Calculated properties

SCAN run on RbScO2 (space group I-42d) (remark: doubtful: it includes the strain energy of another functional's geometry) finished: enthalpy of formation = -2.97 eV/atom
r²SCAN run on RbNaZnO₂ (space group C2/c, no. 15) finished: enthalpy of formation = -1.51 eV/atom
SCAN+rVV10 run on Mg2GeO4 (space group Cmc21) finished: enthalpy of formation = -2.58 eV/atom
GGA-PBEsol run on L12 TiPt3 (space group Pm-3m) finished: enthalpy of formation = -0.88 eV/atom
LDA run on LiAlTe₂ (space group P3̄m1, no. 164) finished: enthalpy of formation = -0.66 eV/atom
MACE-MPA-0 (machine-learned potential) run on La2Pb2S3OCl2 (space group Pm) finished: enthalpy of formation = -1.82 eV/atom
r²SCAN run on SrNiSO₆ (space group P312, no. 149) finished: enthalpy of formation = -1.58 eV/atom
r2SCAN+SOC run on CsSrGaCl₆ (space group P312, no. 149) finished: enthalpy of formation = -2.02 eV/atom
GGA-PBEsol run on Na₂HgSiS₄ (space group I4̄2m, no. 121) finished: enthalpy of formation = -0.78 eV/atom
PET-OMat-S (machine-learned potential) run on CsNaC₂ (space group Pmmn, no. 59) finished: enthalpy of formation = 0.18 eV/atom
r²SCAN run on Al₂PSb (space group Pmn2₁, no. 31) finished: enthalpy of formation = -0.43 eV/atom
MACE-MPA-0 (machine-learned potential) run on BeHgMg₂Te₄ (space group R3m, no. 160) finished: enthalpy of formation = -0.52 eV/atom
LAK run on RuPt₂Ag (space group P4/mmm, no. 123) finished: enthalpy of formation = -0.01 eV/atom
r2SCAN+SOC run on BiSc₂AlN₄ (space group Pmmm, no. 47) finished: enthalpy of formation = -0.97 eV/atom
PET-OMat-S+D3(BJ) (machine-learned potential) run on SrCa₂As₂ (space group P3̄m1, no. 164) finished: enthalpy of formation = -1.18 eV/atom
GGA-PBEsol run on ZnZr3Ti2 (space group P4/mmm) finished: enthalpy of formation = -0.05 eV/atom
GGA-PBEsol run on In₂GaAlSb₄ (space group I4̄2m, no. 121) finished: enthalpy of formation = -0.09 eV/atom
LDA run on MoVCu₂Ge₄ (space group P4mm, no. 99) (remark: doubtful: it includes the strain energy of another functional's geometry) finished: enthalpy of formation = -0.12 eV/atom
HSE run on Mo₃W₃Pt₂ (space group R32, no. 155) finished: enthalpy of formation = -0.02 eV/atom
GGA-PBEsol run on HgBeZnTe₃ (space group P3m1, no. 156) finished: enthalpy of formation = -0.24 eV/atom
GGA-PBEsol run on Zr₂WTiSi₄ (space group Pm, no. 6) finished: enthalpy of formation = -0.69 eV/atom
PET-OMat-S (machine-learned potential) run on PtPdNi₂Si₂ (space group P4mm, no. 99) finished: enthalpy of formation = -0.66 eV/atom
HSE run on Sc₂GaP (space group Cmcm, no. 63) finished: enthalpy of formation = -1.18 eV/atom
r²SCAN run on ZnHfN2 (space group R-3m) finished: enthalpy of formation = -1.07 eV/atom